Computed values

La2Mn2O3Se2 (I4/mmm), no spin
functional: DFT-PBEsol
DOS within ~0.2 eV of EF: 0.850 states/eV per atom
total energy relative to the ferromagnetically initialized calculation: 617.8 meV per Mn atom

Pb3Ge (C2/m), on the lattice of Sn3Ge
functional: DFT (LDA)
DOS within ~0.2 eV of EF: 0.479 states/eV per atom

Hf2ZrTiN4 (P2/m), -2% biaxial strain in the (001) plane
functional: optB88-vdW
DOS within ~0.2 eV of EF: 0.362 states/eV per atom

WC-type MoN (P6̄m2, no. 187)
functional: DFT-PBE
DOS within ~0.2 eV of EF: 0.534 states/eV per atom
average vF: 6.374 10⁵ m/s

trigonal PtSeTe (P3m1, no. 156)
functional: DFT (LDA)
DOS within ~0.2 eV of EF: 0.341 states/eV per atom

tetragonal NbTiN₂ (P4/mmm, no. 123)
functional: rSCAN
DOS within ~0.2 eV of EF: 0.454 states/eV per atom
average vF: 7.797 10⁵ m/s

orthorhombic NiCoGeSi (Pmc2₁, no. 26), -3% [001] uniaxial strain
functional: DFT-PBE
DOS within ~0.2 eV of EF: 0.292 states/eV per atom

trigonal BiBe₂Br (P3m1, no. 156)
functional: RPBE+D3
DOS within ~0.2 eV of EF: 0.125 states/eV per atom

orthorhombic ordered Ta₀.₅Nb₀.₅P (Pmm2, no. 25), +1% [010] uniaxial strain
functional: DFT-PBE
remark: doubtful
DOS within ~0.2 eV of EF: 0.100 states/eV per atom

trigonal Ge₂Ti₂Te₅ (P3̄m1, no. 164), +2% [112̄0] uniaxial strain
functional: DFT (LDA)
DOS within ~0.2 eV of EF: 0.789 states/eV per atom

orthorhombic LiBSTe (Pmm2, no. 25)
functional: DFT-PBEsol
DOS within ~0.2 eV of EF: 0.169 states/eV per atom
average vF: 9.633 10⁵ m/s

face-centered cubic K
functional: DFT-PBEsol
remark: doubtful: the k-mesh, or the interpolation on it, may be too coarse
DOS within ~0.2 eV of EF: 0.763 states/eV per atom
average vF: 8.048 10⁵ m/s

orthorhombic CdNb (Pmma, no. 51), under biaxial strain of +1% in the (001) plane, other dimensions fixed
functional: DFT (r2SCAN)
DOS within ~0.2 eV of EF: 0.730 states/eV per atom
average vF: 4.045 10⁵ m/s
E_strain: 2.907 meV/atom
mean in-plane normal stress in the tension-positive convention: 2.975 GPa

tetragonal ordered Sr₀.₅Ca₀.₅CuBi₂ (P4mm, no. 99)
functional: rSCAN
remark: doubtful
DOS within ~0.2 eV of EF: 0.446 states/eV per atom

FeB-type HfSi (Pnma, no. 62), +1% [100] uniaxial strain
functional: DFT (LDA)
DOS within ~0.2 eV of EF: 0.238 states/eV per atom

rhombohedral AlCu₂Ag₂ (R3m, no. 160)
functional: DFT-PBEsol
DOS within ~0.2 eV of EF: 0.297 states/eV per atom

rhombohedral TaAuLiBr₆ (R3, no. 146)
functional: LDA+SOC
DOS within ~0.2 eV of EF: 0.626 states/eV per atom

monoclinic Pt₃HfSi₄ (Pm, no. 6)
functional: DFT (r2SCAN)
DOS within ~0.2 eV of EF: 0.436 states/eV per atom

Ga2NP (P-6m2)
functional: DFT (LDA)
remark: doubtful
DOS within ~0.2 eV of EF: 0.096 states/eV per atom

trigonal WNiS₃Se (P3m1, no. 156), under 3 GPa pressure
functional: rev-vdW-DF2
DOS within ~0.2 eV of EF: 0.423 states/eV per atom

cubic Al₂Pt (Fm3̄m, no. 225), with the lattice vectors of PtIn₂
functional: rSCAN
DOS within ~0.2 eV of EF: 0.436 states/eV per atom
average vF: 9.735 10⁵ m/s

TiN
functional: RPBE
DOS within ~0.2 eV of EF: 0.409 states/eV per atom
average vF: 7.225 10⁵ m/s

monoclinic Ti₂Hf₂CN₃ (Cm, no. 8), (001)-plane biaxial strain: -0.8%
functional: DFT-PBE
DOS within ~0.2 eV of EF: 0.358 states/eV per atom
E_strain: 2.481 meV/atom
mean in-plane normal stress in the tension-positive convention: -4.529 GPa

orthorhombic AuTe₂I (Pmma, no. 51), (010)-plane biaxial strain: -1.5%
functional: DFT-PBEsol
remark: doubtful
DOS within ~0.2 eV of EF: 0.121 states/eV per atom